Simulation summary

tetragonal HfScZr2Cu4Si8 (I4mm, tetragonal) by LDA (remark: doubtful: it includes the strain energy of another functional's geometry) → formation energy -0.55 eV per atom
Y3In3GaAlN8 (C222) by SevenNet-l3i5+D3(BJ) (machine-learned potential) → formation energy -0.76 eV per atom
tetragonal Co2ZrSi2 (I4/mmm, tetragonal) by PBEsol → formation energy -0.88 eV per atom
Na4RuIrO6 (C2) by MS2 (remark: doubtful: it includes the strain energy of another functional's geometry) → formation energy -1.39 eV per atom
InGaSeS, sheet by PET-OMAD-S (machine-learned potential) → formation energy -0.52 eV per atom
triclinic TiGeSi2N4O2 (P1, triclinic) by PBEsol → formation energy -1.50 eV per atom
tetragonal NbV4Si3 (I4/mcm, tetragonal) by revTPSS (remark: doubtful: it includes the strain energy of another functional's geometry) → formation energy -0.60 eV per atom
trigonal Cd3Hg3S2Se4 (P3m1, trigonal) by LDA → formation energy -0.39 eV per atom
orthorhombic Hf3C2N (Immm, orthorhombic) by PBE → formation energy -1.33 eV per atom
4H-BaSrMn2O6 by WC (remark: not the ground state; doubtful: it includes the strain energy of another functional's geometry) → formation energy -2.33 eV per atom
Cs2Li2SiO4 (P-1) by PBEsol (remark: doubtful: it includes the strain energy of another functional's geometry) → formation energy -2.25 eV per atom
orthorhombic GeSc2Te3S (Imm2, orthorhombic) by LDA → formation energy -0.94 eV per atom
monoclinic Sc2In2AlN5 (C2/m, monoclinic) by r2SCAN → formation energy -1.06 eV per atom
trigonal WSiC2 (P3m1, trigonal) by PBEsol → formation energy 0.20 eV per atom
epsilon-TaN (P-62m, hexagonal) by PET-OMat-S (machine-learned potential) → formation energy -1.19 eV per atom [experiment: TaN (phase not stated): formation enthalpy = -58.2 kcal/mol, or -1.26 eV/atom (298 K)]
orthorhombic PbCd4Se5 (Imm2, orthorhombic) by LDA → formation energy -0.46 eV per atom